C3NH5Br in P-1
functional: r²SCAN+D3(BJ)
remark: doubtful
hole mass (harmonic mean over directions): 2.661 m_e

monoclinic Sn₂Hg₂Ag₄SOTe₆ in Cm
functional: DFT-r2SCAN
remark: doubtful: the gap is so narrow that the bands may be inverted
hole mass (harmonic mean over directions): 0.280 m_e

CoPS in P21/c
functional: DFT-r2SCAN
hole mass (harmonic mean over directions): 0.343 m_e

rhombohedral ordered Ta₀.₂₅Nb₁.₇₅O₃ in R3
functional: DFT-r2SCAN
hole mass (harmonic mean over directions): 1.124 m_e
energy of mixing from Nb2O3 and Ta2O3 in the R-3 structure: -21.89 meV/atom

monoclinic Bi₃SbO₂S₄ in Cm
functional: DFT-r2SCAN
remark: doubtful
hole mass (harmonic mean over directions): 2.015 m_e

AsPSe3 in C2/m
functional: r²SCAN+D3(BJ)
hole mass (harmonic mean over directions): 0.504 m_e

monoclinic ordered BaIn₀.₅Ga₀.₅Bi in Pm
functional: DFT-PBEsol
remark: doubtful
hole mass (harmonic mean over directions): 0.349 m_e

trigonal Mg₂BaN₂O₈ in P3̄
functional: DFT (LDA)
remark: doubtful
hole mass (harmonic mean over directions): 3.760 m_e

Sr6SeTe5 in C2/m
functional: DFT-PBEsol
hole mass (harmonic mean over directions): 0.341 m_e
shear modulus (Hill average): 22.82 GPa
Young's modulus (Hill average): 56.76 GPa
Poisson's ratio (Hill average): 0.244
longitudinal speed of sound in a polycrystal: 3.700 km/s

ZrBrCl in P21/m, sheet, 1 layer
functional: r²SCAN+D3(BJ)
hole mass (harmonic mean over directions): 0.991 m_e

monoclinic ordered Cd₀.₆Zn₀.₄Te₀.₂Se₀.₈ in Cm
functional: DFT-PBEsol
remark: doubtful
hole mass (harmonic mean over directions): 0.155 m_e

Hf4ZrSe10 in C2/m
functional: MS2
hole mass (harmonic mean over directions): 0.536 m_e

Y2ScIn3Se6 in C2/m
functional: r²SCAN+rVV10
hole mass (harmonic mean over directions): 0.227 m_e

TiSn3S8 in P2/m, sheet, 2 layers
functional: DFT-r2SCAN
hole mass (harmonic mean over directions): 0.342 m_e

rhombohedral GeBi₂Se₄ in R3̄m
functional: rVV10
hole mass (harmonic mean over directions): 0.159 m_e

tetragonal GaCo₂Nb₂Sb in I4̄2d
functional: DFT-PBEsol
hole mass (harmonic mean over directions): 0.503 m_e